First-principles data

With MGGAC, we obtain for HfTaW<sub>6</sub>S<sub>12</sub>Se<sub>4</sub> in Imm2, no. 44 (at 2 gigapascals) a density of states within about 0.4 eV of the Fermi level of 0.157 states/eV per atom.
With r2SCAN, we obtain for Ag<sub>2</sub>FeSnS<sub>4</sub> in Fmm2, no. 42 (+2% isotropic strain within the (001) plane) a largest spin moment on one atom of 3.311 μB.
Calculations on Ta<sub>2</sub>SnO<sub>6</sub> in C2/c, no. 15 (under uniaxial strain of +1% in the [010] direction) with r2SCAN+D3(BJ)-ATM yield a theoretical smallest direct gap of 2.457 eV.
Calculations on Sc<sub>2</sub>YS in R-3m, no. 166 with PBEsol yield a formation energy of -0.97 eV/atom.
With PBEsol, we obtain for Sc<sub>3</sub>As<sub>4</sub> in I-43d, no. 220 (lattice parameters set to U<sub>3</sub>As<sub>4</sub> values) a density of states within about 0.4 eV of the Fermi level of 0.705 states/eV per atom.
With r2SCAN, we obtain for Mg<sub>6</sub>SnSiNF in F-43m, no. 216 (under uniaxial strain of -1.6% in the [111] direction) a volume of 16.3 Å³/atom.
Calculations on Rh<sub>2</sub>Cu<sub>3</sub> in R-3m, no. 166 with PBEsol yield a formation energy of 0.05 eV/atom.
With SevenNet-l3i5+D3(BJ) (machine-learned potential), we obtain for PtHgF6 in #148 (on the lattice of NiHgF6) a bulk modulus of 62 GPa.
Calculations on V2Sn3S6Se4 in P3m1 with r2SCAN+D3(BJ) yield a spin polarisation near the Fermi level of 69.53 % and a largest spin moment on one atom of 1.397 μB.
With TPSSh, we obtain for Na<sub>4</sub>TeO<sub>5</sub> in I4, no. 79 (-0.5% isotropic strain within the (110) plane) a theoretical band gap of 3.02 eV.
Calculations on V<sub>2</sub>PdAuS<sub>4</sub> in P-3m1, no. 164 with HSE06 yield a density of states within about 0.4 eV of the Fermi level of 0.236 states/eV per atom.
With r2SCAN, we obtain for Mg<sub>3</sub>Pt<sub>3</sub>Ga<sub>2</sub> in Immm, no. 71 a density of states within about 0.2 eV of the Fermi level of 0.268 states/eV per atom.
With HSE06, we obtain for CsCl-type iron rhodium a net magnetic moment of 2.29 μB/atom. In the lab, FeRh (Pm-3m) shows a saturation moment per atom of 1.85 μB (CsCl-type, polycrystal, 52.0 at.% Rh; high-temperature ferromagnetic phase, extrapolated to 0 K, magnetization).
Calculations on Cs<sub>3</sub>TeO<sub>4</sub>F in I4/mcm, no. 140 with SevenNet-0 (machine-learned potential) yield a shear modulus (Hill average) of 9.88 GPa, a Young's modulus (Hill average) of 25.09 GPa, an elastic constant C11 of 28.51 GPa, an elastic constant C12 of 10.61 GPa, an elastic constant C13 of 13.86 GPa and an elastic constant C33 of 30.05 GPa.
Calculations on CaSiOSe<sub>2</sub> in P2<sub>1</sub>2<sub>1</sub>2<sub>1</sub>, no. 19 with HSE06 yield an elastic Debye temperature of 295.6 K.
With LDA, we obtain for In<sub>6</sub>PBi<sub>2</sub>Sb<sub>3</sub> in Cm, no. 8 a density of states within about 0.4 eV of the Fermi level of 0.109 states/eV per atom.
With rSCAN, we obtain for GeSi<sub>5</sub> in C222, no. 21 a theoretical band gap of 0.66 eV.
Calculations on In<sub>3</sub>Ag<sub>2</sub>Co<sub>2</sub>Sb<sub>3</sub> in P3m1, no. 156 (under uniaxial strain of -1.2% in the [1-100] direction) with HSE06 yield a volume of 21.2 Å³/atom.
Calculations on TiNbN2 in P4/mmm (+0.8% biaxial strain in the (001) plane) with r2SCAN yield a volume of 10.3 Å³/atom.
With vdW-DF-C09, we obtain for MgHfNbAg in P4mm (remark: doubtful: it includes the strain energy of another functional's geometry) a formation energy of 0.03 eV/atom.
With PBEsol, we obtain for Ta<sub>2</sub>WGe<sub>2</sub> in P4/mbm, no. 127 (+1.5% isotropic strain within the (001) plane) a volume of 16.1 Å³/atom.
With GW (G0W0 from PBEsol), we obtain for BaLaNS in Pca2<sub>1</sub>, no. 29 a theoretical smallest direct gap of 1.800 eV.
Calculations on LiLaPd in P-62m, no. 189 with PBEsol yield a volume of 21.6 Å³/atom.
Calculations on RbMgSb in P4/nmm, no. 129 with r2SCAN yield a mean electron effective mass of 0.29 m_e.
Calculations on SrInSn<sub>4</sub> in Immm, no. 71 with WC yield a theoretical band gap of 0.00 eV.
With HSE06, we obtain for WCo3Al2 in P4/mmm a theoretical band gap of 0.00 eV.
Calculations on CdSnBi2 in Fm-3m with MS-PBEl yield a theoretical band gap of 0.00 eV.
With HSE06, we obtain for InGa<sub>6</sub>P<sub>7</sub> in R3, no. 146 a theoretical smallest direct gap of 2.471 eV and a hole mass (harmonic mean over directions) of 0.223 m_e.
Calculations on YIn<sub>3</sub>Ge<sub>4</sub>O<sub>14</sub> in R-3m, no. 166 with r2SCAN yield a formation energy of -2.13 eV/atom.
Calculations on Sc3BiSe2 in Immm (on the lattice of Sc3BiTe2) with r2SCAN yield a mean distance to the nearest neighbour of 2.893 Å and a mean distance from the Se site to its 6 nearest neighbours of 2.931 Å.
With HSE12s, we obtain for Ti5Ta in P-62m (remark: without LO-TO splitting) a highest zone-center phonon frequency of 302 cm-1.
Calculations on Mg<sub>2</sub>Cd<sub>2</sub>ZnS<sub>5</sub> in Imm2, no. 44 with PET-OMat-S (machine-learned potential) yield a bulk modulus of 56 GPa.